{"compound": "ZrO2 (111) surface (monoclinic, bulk space group P21/c)", "system": "bare, lowest termination found", "method": "r²SCAN+rVV10", "remark": "not checked against measurements", "surface energy [J/m²]": 1.56}
{"compound": "(110) surface of tetragonal (P42/nmc) HfO2", "system": "indexed on the primitive cell, bare, lowest termination found", "method": "r²SCAN+rVV10", "remark": "not checked against measurements", "surface energy [J/m²]": 2.07}
{"compound": "(110) surface of α-PbO2-type (Pbcn) TiO2", "system": "bare, lowest termination found", "method": "r²SCAN+rVV10", "remark": "not checked against measurements", "surface energy [J/m²]": 1.41}
{"compound": "the (001) surface of antipolar orthorhombic (Pbca) Hf0.5Zr0.5O2", "system": "long axis a, with water at a chemical potential of -1.5 eV from a free molecule's energy at 0 K, lowest termination found", "method": "r²SCAN+rVV10", "remark": "this method missed its lab check", "surface energy [J/m²]": 1.55}